Relaxed structures from a DFT study of these cases:
- a Ge dangling bond (backed by two Ge and one Si) with N in place of the Ge near the interface of SiO2 on relaxed Si0.25Ge0.75(001)
- a Ge dangling bond (backed by two Ge and one Si) near the interface of SiO2 on relaxed Si0.25Ge0.75(001)

They can include metastable forms and reference structures, such as a clean host or a free molecule. Learned potentials proposed many of the starting structures, and made any amorphous part.

A periodic cell (Ge69H3NO72Si66, charge -1, net moment 1 μB), relaxed in r2SCAN:
211
Lattice="11.2212 0 0 0 11.2212 0 0.0683 0.5976 30.4881" pbc="T T T"
O 10.546 5.437 0.217
O 11.167 0.306 0.373
O 5.354 9.288 0.424
O 3.564 11.12 0.406
Ge 6.664 1.172 0.513
N 1.289 7.193 0.648
Si 4.706 4.896 0.679
Si 6.641 6.386 0.733
Si 0.986 1.481 0.835
Si 10.123 10.337 0.817
Si 9.549 4.401 0.943
Ge 2.601 5.999 1.571
Ge 0.203 8.445 1.749
Si 5.826 8.364 1.7
Si 2.767 0.34 1.804
Ge 5.597 2.967 1.876
Ge 8.34 0.137 2.012
Ge 11.006 2.98 2.134
Ge 8.24 5.712 2.341
Ge 4.148 7.233 3.141
Ge 1.419 4.447 3.237
Ge 1.569 9.915 3.204
Ge 4.156 1.597 3.3
Ge 9.852 7.25 3.338
Ge 7.007 9.799 3.298
Ge 9.671 1.534 3.518
Ge 6.925 4.16 3.58
Si 2.771 3.012 4.678
Ge 5.449 5.732 4.702
Ge 11.203 5.755 4.73
Si 2.884 8.587 4.705
Ge 5.561 11.297 4.663
Ge 11.226 11.257 4.668
Si 8.454 8.572 4.763
Si 8.386 2.91 4.958
Ge 1.4 1.551 6.044
Si 4.112 4.341 6.127
Ge 6.998 7.137 6.063
Ge 1.428 7.195 6.082
Si 4.197 9.949 6.114
Si 9.819 9.931 6.131
Ge 6.961 1.464 6.174
Si 9.818 4.355 6.161
Ge 5.545 2.949 7.513
Ge 11.217 2.942 7.504
Ge 8.404 5.742 7.518
Ge 2.776 5.751 7.53
Ge 5.604 8.572 7.491
Ge 11.216 8.563 7.53
Ge 8.438 11.315 7.547
Ge 2.812 11.358 7.492
Ge 7.014 4.317 8.948
Ge 4.192 7.177 8.936
Ge 4.166 1.557 8.97
Ge 9.815 1.555 8.957
Ge 1.398 4.324 8.961
Ge 9.785 7.166 8.962
Ge 7.021 9.924 8.963
Ge 1.425 9.954 8.961
Si 8.443 2.957 10.348
Ge 5.582 5.741 10.347
Si 2.815 2.976 10.366
Ge 11.18 5.715 10.362
Si 2.834 8.571 10.358
Si 8.405 8.567 10.363
Ge 5.61 11.362 10.365
Ge 11.223 11.359 10.383
Si 4.186 4.351 11.736
Ge 1.423 7.137 11.718
Ge 7.003 7.167 11.749
Si 4.217 9.948 11.73
Si 9.784 9.944 11.708
Ge 1.442 1.593 11.775
Ge 7.058 1.584 11.755
Si 9.793 4.316 11.754
Ge 5.637 3.043 13.131
Ge 8.408 5.721 13.129
Ge 11.164 8.533 13.058
Ge 2.891 11.372 13.135
Ge 11.223 2.999 13.192
Ge 2.805 5.706 13.171
Ge 5.573 8.569 13.174
Ge 8.465 11.354 13.151
Ge 1.373 9.939 14.403
Ge 9.821 7.097 14.543
Ge 4.332 1.597 14.562
Ge 9.829 1.584 14.606
Ge 4.119 7.178 14.611
Ge 7.077 9.922 14.571
Ge 1.432 4.338 14.703
Ge 6.983 4.45 14.657
Si 8.516 8.548 15.937
Si 2.647 8.582 15.91
Ge 0.077 11.341 15.938
Si 2.873 2.869 16.023
Si 8.421 3.008 15.956
Ge 5.764 11.375 16.003
Ge 11.237 5.827 16.117
Ge 5.564 5.927 16.116
Ge 3.768 10.36 17.009
Si 2.039 0.852 17.108
Si 10.316 9.534 17.145
Si 4.271 4.296 17.345
Si 0.827 7.833 17.279
Si 7.237 1.565 17.358
Ge 9.896 4.205 17.444
Si 7.056 7.407 17.412
H 10.91 3.162 17.94
O 8.437 0.949 18.337
O 7.74 6.294 18.375
Si 5.548 2.679 18.525
O 3.322 5.083 18.48
O 6.499 8.572 18.452
H 3.956 10.001 18.481
O 9.936 10.008 18.688
O 1.871 0.794 18.774
O 4.384 1.579 18.91
O 1.029 7.676 18.93
Si 8.878 5.489 19.187
Si 9.032 11.13 19.429
O 0.911 5.169 19.615
Si 2.966 1.565 19.689
Si 2.415 4.609 19.736
O 2.332 3.027 19.832
O 9.955 6.57 19.762
O 6.116 3.214 19.949
Si 6.67 9.173 19.95
Si 0.335 6.642 19.969
O 7.731 10.386 20.06
O 8.144 4.8 20.464
O 5.229 9.708 20.501
O 9.948 0.682 20.552
Si 6.694 4.297 20.981
O 7.156 8.003 20.979
O 3.015 5.114 21.138
O 5.616 5.502 21.065
O 3.263 0.985 21.151
O 3.924 7.536 21.219
O 0.678 7.003 21.499
Si 4.219 6.015 21.684
Si 4.415 8.994 21.72
Si 10.607 11.55 22.011
O 3.142 9.851 22.21
O 10.163 10.012 22.204
O 1.007 11.557 22.175
O 6.873 3.545 22.384
Si 2.61 11.385 22.369
Si 6.962 8.009 22.593
O 5.521 8.719 22.9
Si 0.494 6.816 23.091
O 10.015 1.31 23.158
O 7.067 6.512 23.177
O 4.221 5.893 23.294
O 8.117 8.848 23.301
O 11.095 5.39 23.535
Si 9.678 9.144 23.461
O 10.631 7.876 23.609
O 3.166 0.696 23.791
O 1.913 7.032 23.829
Si 6.621 3.126 23.917
O 5.27 2.263 24.058
O 7.826 2.164 24.373
Si 9.418 1.979 24.519
Si 3.222 6.353 24.49
Si 7.256 5.961 24.697
O 10.088 3.411 24.79
O 6.563 4.497 24.79
O 9.773 9.971 24.799
Si 4.144 1.43 24.863
Si 10.265 5.004 24.881
O 8.838 5.773 24.962
O 2.841 5.053 25.356
O 3.967 7.444 25.411
O 3.241 2.485 25.679
O 6.578 7.065 25.685
O 9.688 1.073 25.833
O 4.831 11.631 25.927
O 0.646 10.835 26.128
Si 10.249 10.796 26.056
O 11.12 5.415 26.192
Si 3.29 3.918 26.41
Si 5.225 7.646 26.414
O 5.245 9.211 26.839
O 4.751 4.225 27.019
Si 4.549 10.641 27.199
O 2.94 10.544 27.336
O 9.688 10.03 27.363
Si 1.454 11.117 27.51
O 2.297 3.89 27.661
O 5.033 6.753 27.746
O 1.319 1.475 27.796
Si 10.909 5.307 27.803
O 9.378 5.778 28.08
O 11.058 3.736 28.249
O 6.92 4.888 28.2
Si 5.332 5.209 28.163
Si 1.249 2.951 28.436
O 0.771 6.243 28.599
O 5.079 11.203 28.633
O 0.709 10.302 28.688
Si 10.407 9.732 28.786
Si 8.129 5.522 29.07
O 10.53 8.211 29.262
O 4.634 4.963 29.592
H 7.409 2.304 29.741
O 7.537 6.887 29.755
Si 0.314 7.111 29.938
O 9.507 10.504 29.877
O 1.631 2.843 29.993
O 8.607 4.473 30.23
Si 5.105 11.348 30.277

A periodic cell (Ge69H3NO72Si66), relaxed in HSE06:
211
Lattice="11.2212 0 0 0 11.2212 0 0.0683 0.5976 30.4881" pbc="T T T"
O 10.55 5.431 0.251
O 11.184 0.28 0.41
O 5.372 9.304 0.429
O 3.579 11.119 0.425
Ge 6.659 1.196 0.491
Si 4.662 4.917 0.647
N 1.308 7.138 0.703
Si 0.992 1.474 0.832
Si 6.618 6.397 0.765
Si 10.13 10.316 0.799
Si 9.534 4.4 0.954
Ge 2.589 6.016 1.679
Si 5.825 8.388 1.711
Si 2.772 0.345 1.808
Ge 0.228 8.412 1.793
Ge 5.567 2.978 1.887
Ge 8.339 0.14 2.009
Ge 10.993 2.967 2.128
Ge 8.23 5.71 2.354
Ge 4.16 7.28 3.179
Ge 1.591 9.918 3.217
Ge 4.148 1.595 3.317
Ge 1.382 4.429 3.258
Ge 7.009 9.81 3.308
Ge 9.849 7.232 3.355
Ge 9.668 1.527 3.524
Ge 6.919 4.152 3.583
Si 2.772 3.014 4.687
Ge 5.45 5.726 4.708
Si 2.883 8.602 4.74
Ge 5.564 11.303 4.675
Ge 11.223 11.252 4.672
Ge 11.192 5.752 4.757
Si 8.458 8.581 4.766
Si 8.38 2.902 4.963
Ge 1.393 1.553 6.046
Si 4.107 4.345 6.137
Ge 6.999 7.14 6.057
Ge 1.425 7.195 6.096
Si 9.82 9.933 6.142
Si 4.201 9.962 6.132
Ge 6.959 1.464 6.188
Si 9.804 4.348 6.171
Ge 2.809 0.15 7.501
Ge 11.209 2.938 7.511
Ge 5.542 2.954 7.521
Ge 8.396 5.744 7.523
Ge 2.774 5.753 7.541
Ge 5.607 8.572 7.497
Ge 11.213 8.566 7.54
Ge 8.44 11.316 7.556
Ge 4.193 7.179 8.941
Ge 4.164 1.565 8.98
Ge 9.814 1.554 8.968
Ge 1.396 4.322 8.964
Ge 7.009 4.321 8.956
Ge 9.781 7.169 8.966
Ge 7.024 9.923 8.969
Ge 1.423 9.96 8.966
Si 8.441 2.96 10.349
Si 2.811 2.979 10.374
Ge 5.582 5.745 10.354
Ge 11.177 5.714 10.361
Si 2.834 8.576 10.357
Si 8.406 8.567 10.37
Ge 5.609 11.361 10.366
Ge 11.225 11.362 10.392
Si 4.184 4.355 11.736
Ge 1.423 7.14 11.713
Si 4.216 9.948 11.73
Si 9.784 9.944 11.709
Ge 1.443 1.594 11.784
Ge 7.058 1.586 11.752
Si 9.792 4.317 11.753
Ge 7.002 7.171 11.756
Ge 5.636 3.045 13.126
Ge 8.41 5.722 13.128
Ge 11.163 8.532 13.056
Ge 2.894 11.37 13.138
Ge 8.466 11.355 13.147
Ge 11.22 3.003 13.193
Ge 2.805 5.71 13.171
Ge 5.568 8.574 13.179
Ge 1.375 9.935 14.402
Ge 9.82 7.1 14.541
Ge 4.335 1.597 14.558
Ge 9.825 1.585 14.604
Ge 4.115 7.181 14.616
Ge 7.078 9.928 14.568
Ge 1.429 4.344 14.701
Ge 6.984 4.448 14.651
Si 2.641 8.583 15.915
Si 8.515 8.553 15.932
Ge 0.079 11.342 15.925
Si 2.873 2.869 16.006
Si 8.419 3.007 15.952
Ge 5.765 11.382 15.999
Ge 11.231 5.829 16.113
Ge 5.569 5.923 16.108
Ge 3.767 10.367 17
Si 2.042 0.859 17.092
Si 10.315 9.54 17.137
Si 4.273 4.286 17.324
Si 0.818 7.833 17.282
Si 7.236 1.573 17.36
Ge 9.902 4.196 17.435
Si 7.063 7.403 17.407
H 10.916 3.147 17.917
O 8.429 0.961 18.34
O 7.767 6.29 18.346
O 3.329 5.078 18.448
O 6.5 8.555 18.449
Si 5.535 2.674 18.517
H 3.956 10.008 18.472
O 9.931 10.027 18.668
O 1.866 0.805 18.752
O 4.378 1.565 18.883
O 1.006 7.666 18.93
Si 8.877 5.472 19.179
Si 9.026 11.136 19.425
O 0.923 5.155 19.574
Si 2.965 1.564 19.67
Si 2.428 4.607 19.708
O 2.35 3.029 19.81
O 9.957 6.533 19.773
O 6.065 3.232 19.941
Si 6.666 9.172 19.941
Si 0.336 6.612 19.963
O 7.725 10.384 20.036
O 8.121 4.776 20.433
O 5.224 9.707 20.48
O 9.938 0.675 20.556
Si 6.678 4.289 20.975
O 7.154 8.019 20.983
O 3.259 0.988 21.132
O 3.028 5.122 21.101
O 5.621 5.506 21.106
O 3.927 7.545 21.211
O 0.692 6.931 21.498
Si 4.21 6.026 21.68
Si 4.411 9.006 21.704
Si 10.611 11.556 22.011
O 3.139 9.864 22.192
O 10.198 10.015 22.215
O 1.009 11.583 22.169
O 6.881 3.521 22.364
Si 2.609 11.396 22.354
Si 6.958 8.05 22.594
O 5.51 8.743 22.889
Si 0.46 6.773 23.084
O 10.008 1.307 23.16
O 7.09 6.562 23.191
O 4.165 5.913 23.288
O 8.094 8.931 23.283
Si 9.671 9.13 23.436
O 10.535 7.798 23.517
O 11.089 5.345 23.563
O 3.169 0.704 23.776
Si 6.621 3.126 23.899
O 1.853 7.038 23.86
O 5.284 2.248 24.049
O 7.834 2.192 24.381
Si 9.416 1.961 24.526
Si 3.182 6.371 24.491
O 6.529 4.51 24.746
Si 7.247 5.963 24.689
Si 4.145 1.434 24.847
O 10.11 3.372 24.848
O 9.844 9.872 24.814
Si 10.252 4.971 24.903
O 8.817 5.721 24.976
O 2.827 5.072 25.37
O 3.948 7.456 25.405
O 3.251 2.501 25.658
O 6.563 7.056 25.688
O 9.65 1.004 25.811
O 4.815 11.638 25.927
Si 10.257 10.751 26.048
O 0.649 10.838 26.139
O 11.088 5.417 26.219
Si 3.284 3.924 26.399
Si 5.211 7.654 26.397
O 5.237 9.216 26.834
O 4.741 4.233 27.019
Si 4.547 10.647 27.192
O 9.71 9.979 27.363
O 2.942 10.553 27.355
Si 1.456 11.122 27.512
O 2.296 3.88 27.656
O 5.02 6.767 27.736
O 1.308 1.475 27.804
Si 10.896 5.309 27.823
Si 5.322 5.227 28.143
O 9.375 5.798 28.129
O 6.906 4.899 28.213
O 11.057 3.744 28.271
Si 1.246 2.951 28.432
O 0.766 6.238 28.627
O 5.083 11.204 28.633
O 0.721 10.304 28.695
Si 10.429 9.722 28.785
Si 8.108 5.53 29.087
O 10.576 8.23 29.344
O 4.619 4.989 29.577
H 7.409 2.336 29.726
O 7.493 6.878 29.788
O 9.518 10.503 29.863
O 1.626 2.833 29.991
Si 0.327 7.087 29.971
O 8.586 4.483 30.247
Si 5.105 11.351 30.269

A periodic cell (Ge69H3NO72Si66, charge -2), relaxed in HSE06:
211
Lattice="11.2212 0 0 0 11.2212 0 0.0683 0.5976 30.4881" pbc="T T T"
N 2.051 6.612 0.06
O 10.77 5.473 0.179
O 11.068 0.303 0.435
O 5.409 9.301 0.418
Ge 6.645 1.196 0.514
O 3.568 11.086 0.462
Si 4.842 4.83 0.685
Si 6.713 6.398 0.748
Si 0.927 1.456 0.809
Si 9.713 4.518 0.912
Si 10.11 10.273 0.935
Ge 2.793 5.869 1.475
Si 5.832 8.376 1.71
Si 2.718 0.353 1.815
Ge 0.185 8.465 1.831
Ge 5.652 2.956 1.942
Ge 8.306 0.157 1.995
Ge 11.034 3.007 2.14
Ge 8.364 5.796 2.331
Ge 4.113 7.284 3.124
Ge 1.438 4.5 3.214
Ge 4.11 1.637 3.307
Ge 6.984 9.84 3.317
Ge 1.464 9.997 3.263
Ge 9.831 7.408 3.429
Ge 9.645 1.578 3.502
Ge 7.006 4.239 3.557
Ge 5.522 0.112 4.664
Ge 11.213 0.142 4.719
Si 2.753 3.071 4.697
Ge 5.465 5.789 4.665
Ge 11.192 5.824 4.71
Si 2.853 8.663 4.694
Si 8.39 8.637 4.846
Si 8.399 2.964 4.969
Ge 1.371 1.641 6.091
Si 4.128 4.396 6.111
Ge 1.426 7.243 6.075
Ge 6.947 7.193 6.098
Si 4.164 9.996 6.126
Ge 6.946 1.511 6.16
Si 9.824 4.418 6.162
Si 9.801 10.006 6.155
Ge 2.787 0.197 7.502
Ge 5.539 2.996 7.509
Ge 11.201 3.024 7.545
Ge 2.779 5.802 7.521
Ge 8.388 5.795 7.518
Ge 5.557 8.621 7.521
Ge 11.205 8.613 7.526
Ge 8.418 0.156 7.563
Ge 4.155 1.609 8.974
Ge 9.797 1.612 8.973
Ge 1.4 4.39 8.978
Ge 7.006 4.36 8.951
Ge 4.164 7.223 8.962
Ge 9.772 7.218 8.963
Ge 1.408 10 8.968
Ge 7.004 9.971 8.971
Si 2.804 3.022 10.378
Si 8.427 3.005 10.364
Ge 5.568 5.78 10.351
Ge 11.168 5.769 10.371
Si 2.807 8.617 10.377
Si 8.391 8.611 10.37
Ge 5.592 11.403 10.372
Ge 11.204 11.402 10.389
Si 4.176 4.392 11.745
Ge 1.403 7.184 11.736
Si 4.201 9.987 11.739
Si 9.768 9.985 11.713
Ge 1.429 1.631 11.781
Ge 7.042 1.623 11.762
Si 9.784 4.358 11.76
Ge 6.99 7.203 11.754
Ge 5.62 3.076 13.139
Ge 8.392 5.752 13.136
Ge 11.141 8.574 13.07
Ge 2.876 11.407 13.145
Ge 11.209 3.035 13.198
Ge 2.791 5.744 13.179
Ge 5.553 8.6 13.179
Ge 8.449 11.389 13.156
Ge 1.36 9.971 14.413
Ge 9.804 7.128 14.546
Ge 4.318 1.628 14.572
Ge 9.814 1.614 14.611
Ge 4.104 7.209 14.626
Ge 7.063 9.948 14.569
Ge 1.421 4.369 14.709
Ge 6.971 4.47 14.666
Si 2.626 8.611 15.922
Si 8.493 8.57 15.937
Ge 0.062 11.37 15.942
Si 2.858 2.895 16.029
Si 8.405 3.024 15.972
Ge 5.75 11.397 16.003
Ge 5.548 5.938 16.123
Ge 11.217 5.852 16.116
Ge 3.749 10.393 17.013
Si 2.024 0.883 17.11
Si 10.296 9.553 17.133
Si 0.802 7.854 17.281
Si 7.223 1.572 17.37
Ge 9.892 4.219 17.446
Si 4.259 4.302 17.356
Si 7.045 7.412 17.409
H 10.911 3.176 17.936
O 8.406 0.961 18.373
O 7.756 6.312 18.363
Si 5.529 2.677 18.526
O 3.32 5.074 18.504
O 6.471 8.56 18.453
H 3.938 10.036 18.487
O 9.903 10.014 18.673
O 1.847 0.824 18.774
O 4.354 1.595 18.921
O 0.995 7.69 18.931
Si 8.87 5.495 19.19
Si 9.003 11.116 19.439
O 0.908 5.185 19.614
Si 2.94 1.575 19.702
Si 2.404 4.615 19.754
O 9.945 6.562 19.787
O 2.312 3.036 19.867
O 6.119 3.196 19.942
Si 6.64 9.161 19.948
Si 0.324 6.651 19.977
O 7.702 10.368 20.053
O 8.121 4.8 20.452
O 5.201 9.699 20.49
O 9.926 0.611 20.587
Si 6.694 4.261 20.989
O 7.122 7.999 20.981
O 5.592 5.437 21.109
O 3.232 0.976 21.156
O 2.995 5.124 21.154
O 3.95 7.519 21.235
O 0.675 7.014 21.504
Si 4.211 5.997 21.714
Si 4.407 8.99 21.722
Si 10.595 11.486 22.042
O 3.126 9.838 22.199
O 0.993 11.54 22.188
O 10.201 9.948 22.279
O 6.925 3.474 22.364
Si 2.595 11.369 22.378
Si 6.94 8.012 22.595
O 5.516 8.754 22.901
Si 0.464 6.758 23.085
O 9.969 1.22 23.178
O 7.008 6.509 23.157
O 4.189 5.891 23.317
O 8.109 8.826 23.295
O 11.04 5.314 23.426
Si 9.67 9.082 23.519
O 10.59 7.789 23.632
O 3.156 0.664 23.8
Si 6.621 3.059 23.892
O 1.864 6.957 23.86
O 5.285 2.173 23.988
O 7.809 2.111 24.411
Si 9.397 1.889 24.545
Si 3.194 6.327 24.526
O 10.079 3.323 24.735
O 6.497 4.447 24.727
Si 7.199 5.908 24.656
Si 10.213 4.92 24.774
Si 4.168 1.388 24.853
O 8.777 5.667 24.857
O 9.732 9.841 24.897
O 2.86 5.023 25.39
O 3.942 7.426 25.434
O 3.318 2.483 25.657
O 6.546 7.005 25.661
O 9.673 0.974 25.846
O 4.857 11.595 25.919
O 11.058 5.368 26.057
Si 10.25 10.701 26.123
O 0.646 10.751 26.122
Si 3.339 3.891 26.435
Si 5.218 7.612 26.425
O 5.266 9.179 26.837
O 4.801 4.206 27.029
Si 4.561 10.608 27.197
O 2.955 10.498 27.273
O 9.774 9.966 27.471
Si 1.486 11.107 27.47
O 1.389 1.477 27.633
O 2.356 3.838 27.681
Si 10.88 5.228 27.667
O 5.063 6.72 27.754
O 9.39 5.768 28.015
O 11.031 3.64 28.054
O 6.974 4.884 28.219
Si 5.386 5.183 28.178
Si 1.23 2.907 28.349
O 0.815 6.064 28.381
O 5.05 11.186 28.639
O 0.775 10.443 28.739
Si 10.574 9.661 28.872
Si 8.184 5.553 29.065
O 10.962 8.156 29.187
O 4.728 4.9 29.609
O 7.573 6.911 29.746
H 7.383 2.377 29.758
Si 0.691 6.938 29.785
O 1.51 2.765 29.917
O 9.6 10.286 29.99
O 8.729 4.562 30.238
Si 5.09 11.345 30.29

A periodic cell (Ge69H3NO72Si66, charge +1, net moment 1 μB), relaxed in HSE06:
211
Lattice="11.2212 0 0 0 11.2212 0 0.0683 0.5976 30.4881" pbc="T T T"
O 10.569 5.423 0.257
O 11.187 0.287 0.416
O 5.378 9.304 0.423
O 3.585 11.118 0.422
Ge 6.661 1.194 0.476
Si 4.665 4.915 0.636
N 1.31 7.141 0.696
Si 0.996 1.481 0.83
Si 6.625 6.394 0.757
Si 10.131 10.321 0.785
Si 9.541 4.395 0.937
Ge 2.588 6.02 1.663
Si 5.829 8.391 1.703
Si 2.781 0.342 1.802
Ge 0.233 8.412 1.777
Ge 5.569 2.977 1.875
Ge 8.339 0.144 1.997
Ge 10.991 2.968 2.134
Ge 8.239 5.707 2.348
Ge 1.383 4.435 3.245
Ge 4.154 7.287 3.162
Ge 1.591 9.918 3.201
Ge 4.151 1.599 3.307
Ge 9.852 7.233 3.338
Ge 7.015 9.812 3.298
Ge 9.662 1.527 3.517
Ge 6.92 4.153 3.569
Si 2.772 3.018 4.683
Ge 5.444 5.739 4.698
Si 2.881 8.602 4.738
Ge 11.228 11.249 4.667
Ge 5.567 11.305 4.671
Ge 11.193 5.755 4.755
Si 8.458 8.579 4.762
Si 8.375 2.905 4.966
Ge 1.395 1.553 6.035
Ge 6.998 7.139 6.046
Si 4.111 4.347 6.123
Ge 1.427 7.195 6.087
Si 9.823 9.931 6.13
Si 4.202 9.963 6.12
Ge 6.958 1.463 6.184
Si 9.806 4.349 6.161
Ge 2.81 0.149 7.504
Ge 11.212 2.937 7.514
Ge 5.54 2.957 7.525
Ge 8.394 5.746 7.527
Ge 2.779 5.754 7.545
Ge 5.607 8.571 7.501
Ge 11.215 8.567 7.545
Ge 8.443 11.312 7.559
Ge 4.195 7.179 8.939
Ge 4.164 1.563 8.977
Ge 9.815 1.553 8.962
Ge 1.4 4.322 8.958
Ge 7.009 4.321 8.952
Ge 9.783 7.168 8.962
Ge 7.025 9.922 8.965
Ge 1.426 9.96 8.962
Si 2.811 2.977 10.384
Si 8.442 2.959 10.357
Ge 5.583 5.746 10.367
Ge 11.18 5.715 10.369
Si 2.834 8.575 10.369
Si 8.405 8.565 10.379
Ge 5.611 11.361 10.375
Ge 11.226 11.363 10.4
Si 4.184 4.353 11.74
Ge 1.426 7.137 11.718
Si 4.219 9.946 11.733
Si 9.786 9.943 11.709
Ge 1.443 1.592 11.788
Ge 7.059 1.585 11.756
Si 9.795 4.316 11.754
Ge 7.004 7.171 11.762
Ge 5.638 3.044 13.139
Ge 8.413 5.72 13.138
Ge 11.163 8.531 13.068
Ge 2.896 11.368 13.148
Ge 11.221 3.003 13.205
Ge 2.806 5.708 13.185
Ge 5.569 8.573 13.193
Ge 8.469 11.354 13.158
Ge 1.379 9.932 14.408
Ge 4.336 1.593 14.565
Ge 9.829 1.582 14.613
Ge 9.822 7.097 14.551
Ge 4.117 7.178 14.626
Ge 7.082 9.925 14.576
Ge 1.429 4.342 14.711
Ge 6.988 4.449 14.66
Si 2.643 8.582 15.924
Si 8.516 8.55 15.941
Ge 0.083 11.338 15.933
Si 2.876 2.866 16.012
Si 8.424 3.01 15.962
Ge 5.768 11.38 16.008
Ge 11.23 5.825 16.127
Ge 5.574 5.921 16.119
Ge 3.773 10.363 17.008
Si 2.048 0.855 17.098
Si 10.315 9.538 17.146
Si 4.275 4.284 17.328
Si 0.819 7.833 17.291
Si 7.239 1.574 17.367
Si 7.065 7.405 17.422
Ge 9.906 4.19 17.453
H 10.925 3.138 17.916
O 8.439 0.96 18.328
O 7.773 6.283 18.344
O 3.329 5.086 18.438
Si 5.535 2.674 18.527
O 6.504 8.555 18.46
H 3.966 10.002 18.479
O 9.927 10.024 18.672
O 1.872 0.799 18.754
O 4.383 1.56 18.889
O 1.01 7.668 18.933
Si 8.879 5.474 19.193
Si 9.025 11.139 19.427
O 0.923 5.154 19.554
Si 2.967 1.564 19.675
Si 2.429 4.61 19.699
O 2.354 3.031 19.787
O 9.962 6.537 19.774
O 6.07 3.244 19.939
Si 0.342 6.608 19.965
Si 6.666 9.18 19.953
O 7.717 10.4 20.031
O 8.121 4.785 20.445
O 9.939 0.682 20.549
O 5.22 9.71 20.483
Si 6.675 4.297 20.985
O 7.164 8.037 20.998
O 3.248 0.997 21.14
O 3.03 5.119 21.091
O 5.619 5.513 21.113
O 3.921 7.548 21.204
O 0.712 6.908 21.496
Si 4.203 6.031 21.68
Si 4.404 9.007 21.706
Si 10.6 11.554 22.009
O 3.131 9.865 22.189
O 10.171 10.015 22.2
O 0.997 11.574 22.17
O 6.875 3.518 22.366
Si 2.598 11.395 22.358
Si 6.955 8.062 22.61
O 5.499 8.742 22.893
Si 0.449 6.758 23.08
O 9.994 1.306 23.152
O 7.092 6.57 23.195
O 4.144 5.921 23.286
O 8.077 8.95 23.315
Si 9.664 9.122 23.426
O 10.495 7.769 23.464
O 11.086 5.328 23.561
O 3.155 0.703 23.78
Si 6.611 3.124 23.901
O 1.829 7.044 23.875
O 5.268 2.255 24.048
O 7.819 2.184 24.382
Si 9.401 1.951 24.522
Si 3.165 6.377 24.493
O 6.524 4.511 24.744
Si 7.245 5.962 24.69
Si 4.133 1.436 24.845
O 9.909 9.839 24.806
O 10.097 3.359 24.856
Si 10.245 4.957 24.899
O 8.814 5.715 24.98
O 2.818 5.075 25.371
O 3.937 7.457 25.408
O 3.238 2.499 25.662
O 6.557 7.051 25.692
O 9.633 0.979 25.796
O 4.806 11.639 25.924
Si 10.269 10.741 26.039
O 11.086 5.406 26.213
O 0.657 10.858 26.152
Si 3.277 3.925 26.395
Si 5.205 7.655 26.393
O 5.236 9.216 26.831
O 4.736 4.233 27.014
Si 4.546 10.646 27.185
O 9.717 9.966 27.354
O 2.945 10.553 27.374
Si 1.461 11.125 27.526
O 2.296 3.886 27.66
O 5.015 6.77 27.738
O 1.315 1.474 27.837
Si 10.896 5.308 27.814
Si 5.317 5.23 28.132
O 9.378 5.804 28.127
O 6.902 4.902 28.211
O 11.057 3.748 28.282
Si 1.248 2.958 28.438
O 0.764 6.245 28.616
O 5.092 11.205 28.627
O 0.72 10.297 28.703
Si 10.428 9.718 28.777
Si 8.107 5.533 29.074
O 10.565 8.231 29.359
O 4.618 4.989 29.573
H 7.417 2.348 29.723
O 7.496 6.88 29.785
O 9.517 10.509 29.855
O 1.627 2.855 30.004
Si 0.327 7.087 29.959
O 8.585 4.487 30.24
Si 5.108 11.349 30.255
